Simulation summary

At the rev-vdW-DF2 level, SiH(CH₃)₃* on Cu(111) (remark: this method missed its lab check) shows an adsorption energy (negative values indicate binding) of -0.54 eV and a formation energy (gas-phase references: CH₄, SiH₄, H₂) of 0.14 eV. According to PBEsol on r²SCAN geometries, Li replacing Ru at the coherent twin interface with (111) twin plane in ruthenium metal [Fm3̄m, #225] (remark: not checked against measurements; the reference site may not be converged) has a ΔE_seg (site adjacent to the fault plane, nearest position, negative = segregation favored) of -0.008 eV and a minimum segregation energy among sites near the fault, negative if attractive of -0.127 eV. At the harmonic transition-state theory on optB88-vdW//rev-vdW-DF2 level, the reaction CHC(O)O* → CO2* + CH* on Rh(211) (remark: the same calculation in rev-vdW-DF2 missed its lab check on barriers) shows a log10(k1/s⁻¹), forward step, T = 200 °C of 5.2, a log10(k1/s⁻¹), forward step, T = 300 °C of 6.6, a log10(k1/s⁻¹), forward step, T = 400 °C of 7.6 and a log10 of the site-normalized backward rate constant in s⁻¹ at unit coverages, 300 °C of 1.4. At the ωB97X-D3(BJ) level, the product complex of the gas-phase ligand exchange Ga(C2H5)3 + Al(CH3)3 → Ga(C2H5)2(CH3) + Al(C2H5)(CH3)2 (singlet) shows an entropy change from the isolated reactants at 298 K and 1 bar of -199.8 J/(mol K), a Ga–Al bond length (additional bond between the reactants) of 2.54 Å, a Ga-Al MBO (additional reactant–reactant bond) of 0.25, a Ga–C bond length (additional bond between the reactants) of 2.18 Å, a Ga-C MBO (additional reactant–reactant bond) of 0.54 and a net Hirshfeld charge on the first reactant moiety of -0.09 e.